Relaxed structures from a DFT study of an ordered monolayer of the thiol C12H23F3S (R-SH → RS* + ½ H2, R = 12,12,12-trifluorododecyl) on bare Pt(111)

They can include metastable forms, forms that only their symmetry keeps from distorting, and reference structures, such as a clean host or a free molecule. Many lattices were held, and may come from another functional. Learned potentials proposed many of the starting structures, and made any amorphous part.

A slab (12 C, 3 F, 22 H, 12 Pt and 1 S atoms), relaxed in rev-vdW-DF2 with the first 6 atoms held:
50
Lattice="-4.1634 2.4037 0 0 -4.8075 0 0 0 42" pbc="T T F"
Pt 0 -3.205 1
Pt -1.388 -0.801 1
Pt -2.776 1.603 1
Pt -2.776 -1.603 3.266
Pt 0 -1.603 3.266
Pt -1.388 0.801 3.266
Pt -2.787 -0.004 5.534
Pt -1.438 -2.382 5.571
Pt -0.009 -0.052 5.574
Pt -0.153 -3.286 7.737
Pt -1.56 -0.932 7.983
Pt -2.974 1.535 7.976
S -2.057 0.417 9.805
H -0.215 -2.491 10.287
C -3.438 -0.256 10.832
H -3.282 -1.344 10.92
H -3.456 1.542 12.03
C -3.46 0.446 12.186
H -1.438 -2.078 12.399
H -2.544 0.206 12.758
C -0.54 -2.343 12.988
H -0.571 -3.444 13.105
H -0.564 -0.584 14.252
C -0.618 -1.685 14.364
H -2.772 -1.758 14.526
H -3.896 0.433 14.964
C -1.889 -2.053 15.126
H -1.947 -3.155 15.223
H -1.919 -0.316 16.417
C -1.982 -1.417 16.513
H -4.137 -1.491 16.659
H -1.102 -1.716 17.114
C -3.258 -1.787 17.263
H -3.317 -2.89 17.354
H -3.308 -0.06 18.571
C -3.364 -1.163 18.654
H -1.355 -3.662 18.773
H -2.488 -1.465 19.26
C -0.481 -3.96 19.385
H -0.529 -0.257 19.452
H -0.592 -2.262 20.733
C -0.611 -3.365 20.788
H -2.783 1.341 20.907
H -3.914 -1.258 21.41
H -1.947 -0.11 21.511
C -1.899 0.989 21.467
C -2.052 -3.329 22.888
F -2.04 -1.951 22.95
F -3.24 1.073 23.421
F -1.059 -3.77 23.7

A slab (12 C, 3 F, 22 H, 12 Pt and 1 S atoms), relaxed in rev-vdW-DF2 with the first 6 atoms held:
50
Lattice="-4.1634 2.4037 0 0 -4.8075 0 0 0 42" pbc="T T F"
Pt 0 -3.205 1
Pt -1.388 -0.801 1
Pt -2.776 1.603 1
Pt -2.776 -1.603 3.266
Pt 0 -1.603 3.266
Pt -1.388 0.801 3.266
Pt -2.775 0.018 5.538
Pt -0.042 -4.769 5.574
Pt -1.346 -2.368 5.574
Pt -2.777 -3.02 7.741
Pt -0.046 -2.973 7.983
Pt -1.348 -0.571 7.982
S -2.775 -0.899 9.764
H -2.762 1.463 10.442
C -2.782 0.499 10.968
H -0.745 -1.823 11.273
H -1.838 0.382 11.53
C -4.004 0.343 11.863
H -4.107 -0.719 12.158
H -3.858 -2.545 12.868
C -3.953 1.193 13.133
H -1.932 -1.152 13.433
H -3.044 0.943 13.713
C -1.026 -1.425 14.006
H -1.126 -2.508 14.218
H -0.907 0.424 15.13
C -1.005 -0.661 15.327
H -3.151 -0.619 15.606
H -0.104 -0.944 15.905
C -2.25 -0.915 16.176
H -2.35 -2.004 16.346
H -2.151 0.893 17.368
C -2.241 -0.199 17.525
H -0.223 -2.581 17.823
H -1.337 -0.496 18.092
C -3.478 -0.491 18.373
H -3.572 -1.586 18.508
H -3.398 1.283 19.612
C -3.444 0.184 19.741
H -1.412 -2.287 20.144
H -2.509 -0.097 20.262
C -0.466 -2.58 20.634
H -0.503 -3.677 20.758
H -0.407 -0.816 21.917
C -0.352 -1.911 22.002
F -2.675 -1.939 22.523
H -3.553 0.253 22.473
C -1.422 -2.319 22.97
F -1.481 -3.681 23.148
F -1.263 -1.764 24.195

A slab (12 C, 3 F, 22 H, 12 Pt and 1 S atoms), relaxed in rev-vdW-DF2 with the first 6 atoms held:
50
Lattice="-4.1634 2.4037 0 0 -4.8075 0 0 0 42" pbc="T T F"
Pt 0 -3.205 1
Pt -1.388 -0.801 1
Pt -2.776 1.603 1
Pt -2.776 -1.603 3.266
Pt 0 -1.603 3.266
Pt -1.388 0.801 3.266
Pt -1.398 -2.393 5.529
Pt -2.745 0.033 5.571
Pt -0.008 -0.038 5.578
Pt -4.081 -0.839 7.726
Pt -1.273 -0.828 7.983
Pt -2.682 1.515 7.979
S -1.891 -2.102 9.814
H -0.06 -4.03 10.249
C -3.293 -1.425 10.802
H -3.159 -0.331 10.861
H -3.312 1.617 12.044
C -3.319 -2.091 12.173
H -1.299 0.437 12.374
H -2.408 -1.835 12.744
C -0.403 -4.094 12.961
H -0.436 -2.992 13.06
H -0.427 -1.028 14.247
C -0.481 0.073 14.347
H -2.633 0.15 14.501
H -3.759 -2.037 14.943
C -1.753 0.447 15.103
H -1.811 -3.258 15.196
H -1.797 -1.285 16.401
C -1.853 -0.183 16.492
H -4.008 -0.103 16.631
H -0.974 0.114 17.096
C -3.13 0.196 17.236
H -3.188 1.298 17.323
H -3.186 -1.529 18.543
C -3.237 -0.426 18.628
H -1.228 -2.737 18.757
H -2.359 -0.13 19.233
C -0.351 -2.439 19.365
H -0.401 -1.335 19.438
H -0.444 -4.145 20.702
C -0.467 -3.042 20.766
H -2.639 -2.944 20.914
H -3.765 -0.343 21.381
C -1.748 -2.597 21.464
H -1.795 -1.499 21.516
C -1.879 -3.095 22.885
F -1.873 0.333 22.937
F -3.053 -2.687 23.443
F -0.867 -2.667 23.681

A slab (24 C, 6 F, 44 H, 28 Pt and 2 S atoms), relaxed in rev-vdW-DF2 with the first 14 atoms held:
104
Lattice="-9.7146 -2.4037 0 0 -4.8075 0 0 0 42" pbc="T T F"
Pt -6.939 -5.609 1
Pt -4.163 -5.609 1
Pt -8.327 -3.205 1
Pt -5.551 -3.205 1
Pt -2.776 -3.205 1
Pt 0 -3.205 1
Pt -1.388 -0.801 1
Pt -8.327 -6.41 3.266
Pt -6.939 -4.006 3.266
Pt -4.163 -4.006 3.266
Pt -1.388 -4.006 3.266
Pt -5.551 -1.603 3.266
Pt -2.776 -1.603 3.266
Pt 0 -1.603 3.266
Pt -8.307 -4.815 5.535
Pt -5.548 -4.815 5.51
Pt -4.132 -2.401 5.503
Pt -1.379 -2.408 5.546
Pt -2.738 -4.772 5.599
Pt -9.707 -2.481 5.625
Pt -6.953 -2.374 5.59
Pt -5.474 -3.216 7.75
Pt -9.677 -5.669 7.757
Pt -4.153 -5.625 7.793
Pt -6.868 -5.67 7.951
Pt -2.753 -3.298 7.951
Pt -8.301 -3.233 7.989
Pt -1.32 -0.864 8.029
S -7.626 -4.497 9.793
S -2.335 -1.975 9.811
H -5.773 -2.921 10.121
H -0.413 -3.434 10.193
C -6.361 -3.588 10.781
C -1.18 -2.984 10.85
H -4.782 -5.05 10.862
H -1.814 -3.807 11.23
H -6.971 -2.952 11.452
C -5.465 -4.535 11.565
H -9.676 -3.754 11.552
C -0.546 -2.187 11.978
H -8.636 -6.002 12.127
H -6.074 -5.321 12.054
H -4.063 -2.985 12.139
C -4.67 -3.772 12.629
H -1.325 -1.739 12.623
C -9.347 -5.499 12.81
H -3.027 -5.165 12.81
H -0.238 -3.901 13.271
H -5.377 -3.24 13.297
H -7.956 -3.961 13.438
C -3.768 -4.674 13.471
H -4.373 -5.494 13.907
C -8.564 -4.765 13.898
H -6.957 -6.21 14.012
H -2.451 -3.098 14.157
H -9.269 -4.257 14.585
C -3.048 -3.923 14.591
C -7.659 -5.699 14.702
H -1.391 -0.492 14.79
H -8.273 -6.502 15.155
H -3.8 -3.438 15.245
H -6.24 -4.194 15.349
C -2.142 -4.812 15.443
C -6.863 -4.992 15.797
H -5.255 -1.628 15.925
H -2.738 -0.828 15.882
H -0.831 -3.224 16.111
H -7.565 -4.476 16.483
C -5.978 -5.941 16.605
C -1.422 -4.049 16.556
H -9.478 -3.024 16.758
H -6.602 -1.947 17.023
H -2.174 -3.565 17.21
H -4.597 -4.435 17.327
C -0.506 -4.925 17.41
C -5.224 -5.249 17.739
H -3.58 -1.841 17.901
H -1.099 -0.93 17.874
H -8.88 -5.746 18.036
H -5.952 -4.755 18.412
C -9.489 -6.547 18.501
C -4.354 -1.396 18.558
H -7.831 -3.111 18.757
H -4.971 -2.239 18.917
H -0.518 -3.633 19.142
H -3.056 -4.684 19.389
C -8.599 -2.617 19.381
C -3.685 -5.519 19.75
H -9.208 -3.419 19.834
H -2.038 -2.132 19.962
H -7.239 -5.858 20.071
H -4.457 -5.075 20.401
C -7.92 -6.618 20.49
C -2.834 -1.675 20.576
F -6.156 -3.41 20.744
H -3.447 -2.494 20.986
H -8.665 -6.089 21.108
F -1.362 -4.757 21.333
C -7.108 -2.664 21.429
C -2.158 -1.003 21.745
F -7.872 -3.566 22.11
F -6.425 -1.926 22.344
F -1.345 -1.856 22.427
F -3.05 -5.289 22.633

A slab (24 C, 6 F, 44 H, 28 Pt and 2 S atoms), relaxed in rev-vdW-DF2 with the first 14 atoms held:
104
Lattice="-9.7146 -2.4037 0 0 -4.8075 0 0 0 42" pbc="T T F"
Pt -6.939 -5.609 1
Pt -4.163 -5.609 1
Pt -8.327 -3.205 1
Pt -5.551 -3.205 1
Pt -2.776 -3.205 1
Pt 0 -3.205 1
Pt -1.388 -0.801 1
Pt -8.327 -6.41 3.266
Pt -6.939 -4.006 3.266
Pt -4.163 -4.006 3.266
Pt -1.388 -4.006 3.266
Pt -5.551 -1.603 3.266
Pt -2.776 -1.603 3.266
Pt 0 -1.603 3.266
Pt -8.31 -4.795 5.55
Pt -9.686 -2.433 5.54
Pt -4.164 -2.391 5.533
Pt -1.402 -2.419 5.513
Pt -5.541 -4.84 5.587
Pt -2.803 -4.771 5.576
Pt -6.961 -2.365 5.596
Pt -5.615 -3.238 7.75
Pt -0.087 -3.252 7.788
Pt -1.423 -0.828 7.756
Pt -2.818 -3.278 7.943
Pt -7.005 -5.674 8.017
Pt -4.251 -5.625 7.987
Pt -8.433 -3.23 7.976
S -7.926 -4.54 9.822
S -3.597 -2.12 9.782
H -1.541 -0.822 10.107
H -6.074 -3.011 10.275
C -2.238 -1.376 10.769
C -6.75 -3.61 10.904
H -0.94 -3.091 10.87
H -5.281 -5.142 11.254
H -2.74 -5.448 11.423
H -7.408 -2.912 11.457
C -1.515 -2.452 11.567
C -5.984 -4.528 11.848
H -9.591 -3.553 12.095
H -2.249 -3.108 12.074
H -6.677 -5.234 12.346
H -4.559 -2.996 12.395
C -0.591 -1.822 12.606
H -8.887 -5.85 12.793
C -5.221 -3.721 12.906
H -3.688 -5.206 13.274
H -1.189 -1.174 13.277
C -9.539 -5.241 13.45
H -5.938 -3.113 13.494
C -4.395 -4.587 13.859
H -0.535 -3.547 13.918
H -8.015 -3.836 14.062
H -5.057 -5.306 14.379
H -2.971 -3.035 14.371
C -8.707 -4.56 14.535
H -7.218 -6.114 14.801
C -3.612 -3.774 14.892
H -2.042 -5.232 15.193
H -9.381 -3.953 15.172
C -7.911 -5.512 15.424
H -4.318 -3.177 15.504
C -2.747 -4.639 15.809
H -8.597 -6.24 15.9
H -6.45 -4.032 16.019
H -3.385 -5.38 16.328
H -1.319 -3.092 16.325
C -7.122 -4.769 16.502
C -1.957 -3.837 16.842
H -5.595 -1.468 16.812
H -7.825 -4.172 17.116
H -0.374 -0.48 17.136
C -6.301 -5.675 17.419
H -2.659 -3.246 17.465
C -1.091 -4.71 17.752
H -6.97 -6.406 17.913
H -4.849 -4.172 17.98
H -9.373 -5.587 18.311
H -1.729 -0.656 18.254
C -5.528 -4.89 18.48
C -0.332 -3.907 18.809
H -4.014 -1.587 18.836
H -6.235 -4.277 19.069
H -8.481 -2.951 19.208
C -4.724 -5.784 19.424
H -1.051 -3.301 19.389
C -9.246 -2.383 19.77
H -5.401 -1.685 19.933
H -3.235 -4.288 19.99
H -0.202 -0.722 20.232
H -7.844 -5.651 20.452
C -3.957 -4.97 20.469
F -2.314 -1.878 20.769
C -8.572 -6.367 20.87
H -4.639 -4.35 21.074
F -6.88 -3.209 21.257
H -9.317 -5.781 21.435
C -3.183 -1.023 21.434
C -7.836 -2.41 21.873
F -3.988 -1.819 22.192
F -2.415 -5.093 22.282
F -8.663 -3.265 22.542
F -7.177 -6.475 22.8

A slab (24 C, 6 F, 44 H, 28 Pt and 2 S atoms), relaxed in rev-vdW-DF2 with the first 14 atoms held:
104
Lattice="-9.7146 -2.4037 0 0 -4.8075 0 0 0 42" pbc="T T F"
Pt -6.939 -5.609 1
Pt -4.163 -5.609 1
Pt -8.327 -3.205 1
Pt -5.551 -3.205 1
Pt -2.776 -3.205 1
Pt 0 -3.205 1
Pt -1.388 -0.801 1
Pt -8.327 -6.41 3.266
Pt -6.939 -4.006 3.266
Pt -4.163 -4.006 3.266
Pt -1.388 -4.006 3.266
Pt -5.551 -1.603 3.266
Pt -2.776 -1.603 3.266
Pt 0 -1.603 3.266
Pt -8.302 -4.804 5.494
Pt -1.391 -2.401 5.516
Pt -0.002 -0.013 5.526
Pt -5.507 -4.752 5.596
Pt -6.945 -2.412 5.586
Pt -4.173 -2.38 5.552
Pt -2.768 -4.849 5.662
Pt -9.664 -5.604 7.735
Pt -6.917 -5.569 7.791
Pt -2.712 -3.152 7.808
Pt -8.241 -3.185 7.892
Pt -4.087 -5.568 8.026
Pt -5.496 -3.218 7.983
Pt -1.374 -0.719 7.98
S -9.63 -3.635 9.704
S -5.088 -1.841 9.803
H -2.985 -3.018 10.212
H -8.699 -6.287 10.437
C -3.771 -2.585 10.863
C -9.107 -2.357 10.959
H -7.278 -3.468 11.18
H -2.7 -0.755 11.239
H -4.272 -3.414 11.398
H -0.297 -4.468 11.519
C -8.075 -3.064 11.834
C -3.2 -1.551 11.824
H -1.368 -2.62 12.205
H -8.549 -3.938 12.322
H -6.886 -6.155 12.417
H -4.02 -1.068 12.392
C -2.211 -2.204 12.791
C -7.436 -2.175 12.905
H -5.728 -3.476 13.16
H -2.701 -3.069 13.281
H -1.119 -0.428 13.403
H -8.222 -6.514 13.529
C -6.491 -2.986 13.797
C -1.658 -1.273 13.871
H -9.639 -4.91 14.234
H -7.061 -3.811 14.268
H -5.199 -1.361 14.427
H -2.495 -0.824 14.442
C -0.723 -2.015 14.827
C -5.791 -2.176 14.888
H -4.123 -3.534 15.139
H -1.283 -2.839 15.312
H -9.199 -2.743 15.43
H -6.551 -1.677 15.521
C -4.883 -3.033 15.772
C -0.072 -1.149 15.905
H -8.109 -4.875 16.214
H -5.48 -3.848 16.227
H -3.569 -1.438 16.422
H -0.858 -0.644 16.503
C -8.883 -4.372 16.827
C -4.179 -2.243 16.876
H -2.548 -3.642 17.16
H -9.477 -5.188 17.286
H -7.604 -2.749 17.485
H -4.941 -1.732 17.499
C -3.294 -3.104 17.779
C -8.201 -3.567 17.932
H -6.506 -4.885 18.195
H -3.912 -3.89 18.257
H -1.936 -1.53 18.386
H -8.97 -3.073 18.559
C -7.304 -4.434 18.819
C -2.576 -2.298 18.861
H -7.892 -5.279 19.22
H -0.946 -3.682 19.213
H -3.326 -1.749 19.46
H -6.068 -2.827 19.579
C -1.731 -3.164 19.796
C -6.671 -3.663 19.978
H -2.365 -3.948 20.245
H -4.979 -5.016 20.265
H -0.406 -1.573 20.503
H -7.463 -3.215 20.601
C -5.793 -4.558 20.854
C -1.086 -2.34 20.911
F -9 -6.292 21.223
H -6.38 -5.378 21.3
F -4.375 -2.757 21.539
H -1.852 -1.816 21.508
C -0.285 -3.176 21.875
C -5.146 -3.812 21.994
F -1.047 -4.106 22.52
F -4.313 -4.608 22.722
F -9.376 -4.828 22.82
F -6.058 -3.275 22.85

A slab (12 C, 3 F, 22 H, 16 Pt and 1 S atoms), relaxed in rev-vdW-DF2 with the first 8 atoms held:
54
Lattice="2.7756 4.8075 0 -2.7756 4.8075 0 0 0 42" pbc="T T F"
Pt 0 1.603 1
Pt -1.388 4.006 1
Pt 1.388 4.006 1
Pt 0 6.41 1
Pt 0 3.205 3.266
Pt -1.388 5.609 3.266
Pt 1.388 5.609 3.266
Pt 0 8.012 3.266
Pt -1.347 2.387 5.522
Pt 0.032 4.775 5.522
Pt -1.357 7.189 5.56
Pt 2.773 4.807 5.654
Pt -1.261 3.923 7.817
Pt 0.149 6.314 7.781
Pt 0.138 1.475 8.001
Pt 1.559 3.936 7.987
S 0.582 2.874 9.795
H -0.264 6.244 10.251
H 0.572 8.538 10.668
C -0.865 6.95 10.855
C -0.001 8.04 11.475
H -1.419 6.377 11.622
H 2.133 4.01 11.934
H 1.562 6.667 12.063
H -0.283 4.164 12.331
C 0.953 7.468 12.528
C -0.899 3.717 13.135
H 0.368 6.982 13.333
H -1.511 4.544 13.549
H 0.605 2.321 13.829
H 1.594 4.626 14.042
C 0.008 3.163 14.235
C 0.951 4.204 14.838
H -0.617 2.726 15.039
H 0.358 5.055 15.227
H -0.381 7.579 15.585
H -2.066 5.028 15.74
C 1.829 3.648 15.96
C 0.028 9.482 16.538
H 1.181 3.262 16.772
H 2.239 5.566 16.872
H -1.361 3.241 17.39
H -0.219 5.454 17.564
C -1.934 4.132 17.712
C -0.982 5.168 18.31
H 0.151 8.586 18.499
H -1.549 6.084 18.551
H 0.312 3.76 19.38
F 1.614 6.08 19.363
C -0.3 4.655 19.581
C 0.604 5.677 20.216
H -1.049 4.373 20.34
F -0.065 6.822 20.571
F 1.217 5.208 21.338

A slab (12 C, 3 F, 22 H, 16 Pt and 1 S atoms), relaxed in rev-vdW-DF2 with the first 8 atoms held:
54
Lattice="2.7756 4.8075 0 -2.7756 4.8075 0 0 0 42" pbc="T T F"
Pt 0 1.603 1
Pt -1.388 4.006 1
Pt 1.388 4.006 1
Pt 0 6.41 1
Pt 0 3.205 3.266
Pt -1.388 5.609 3.266
Pt 1.388 5.609 3.266
Pt 0 8.012 3.266
Pt -2.747 4.801 5.528
Pt -1.366 7.194 5.529
Pt 0.02 4.799 5.552
Pt 1.368 7.224 5.636
Pt 0.085 1.559 7.797
Pt 1.499 3.945 7.798
Pt -1.3 3.928 7.984
Pt 0.119 6.379 7.994
S -0.456 5.065 9.811
H 0.387 1.699 10.255
H 2.322 4.21 10.661
C -1.79 5.796 10.857
C -2.656 4.703 11.471
H -1.24 6.366 11.629
H -2.013 3.923 11.923
H 1.329 6.068 12.073
H 0.411 3.757 12.336
C 1.945 5.267 12.53
C 1.028 4.205 13.139
H -0.243 0.945 13.335
H 1.646 3.38 13.548
H -0.476 5.595 13.844
H -1.464 3.29 14.045
C 0.123 4.752 14.244
C -0.818 3.705 14.843
H 0.749 5.185 15.049
H -0.222 2.85 15.221
H -2.254 5.132 15.612
H -0.58 7.689 15.744
C -1.69 4.249 15.974
C 0.107 8.028 16.543
H -1.039 4.624 16.789
H 0.668 7.129 16.865
H 1.509 4.654 17.42
H 0.348 2.449 17.571
C 2.077 3.754 17.728
C 1.118 2.717 18.317
H -1.098 6.6 18.542
H -0.003 8.899 18.517
H -0.161 4.119 19.412
F 1.304 6.606 19.379
C 0.447 3.218 19.599
C -0.458 2.195 20.231
H 1.203 3.488 20.355
F 0.208 1.047 20.58
F -1.067 2.662 21.357

A slab (12 C, 3 F, 22 H, 16 Pt and 1 S atoms), relaxed in rev-vdW-DF2 with the first 8 atoms held:
54
Lattice="-5.5512 0 0 0 -4.8075 0 0 0 42" pbc="T T F"
Pt -2.776 -3.205 1
Pt 0 -3.205 1
Pt -4.163 -0.801 1
Pt -1.388 -0.801 1
Pt -4.163 -4.006 3.266
Pt -1.388 -4.006 3.266
Pt -2.776 -1.603 3.266
Pt 0 -1.603 3.266
Pt -1.336 -2.446 5.524
Pt -5.503 -4.802 5.6
Pt -4.13 -2.439 5.561
Pt -2.766 -0.078 5.565
Pt -2.596 -3.33 7.797
Pt -1.259 -0.907 7.818
Pt -5.401 -3.369 7.987
Pt -3.966 -0.913 7.981
S -4.926 -1.993 9.794
H -2.955 -3.387 10.233
H -2.23 -1.049 10.658
C -3.579 -2.707 10.844
C -2.755 -1.591 11.468
H -4.115 -3.306 11.605
H -1.083 -2.858 11.987
H -3.424 -0.859 11.959
H -0.361 -0.469 12.26
C -1.738 -2.115 12.482
C -0.889 -0.994 13.081
H -2.262 -2.658 13.295
H -1.555 -0.241 13.546
H -4.754 -2.226 13.651
H -4.059 -4.619 13.933
C -5.428 -1.482 14.116
C -4.595 -0.359 14.735
H -0.411 -2.024 14.922
H -5.269 -4.425 15.204
H -2.917 -1.603 15.302
H -2.175 -4.029 15.608
C -3.587 -0.857 15.77
C -2.748 -4.553 16.4
H -4.128 -1.403 16.569
H -3.413 -3.792 16.846
H -1.114 -1.022 17.011
H -0.366 -3.436 17.36
C -1.784 -0.267 17.466
C -0.942 -3.983 18.129
H -2.356 -0.803 18.247
H -1.603 -3.25 18.619
H -4.822 -0.466 18.674
F -4.025 -2.728 19.057
C -5.535 -4.586 19.157
C -4.723 -3.57 19.909
H -0.533 -0.364 19.912
F -3.787 -4.148 20.716
F -5.489 -2.758 20.697
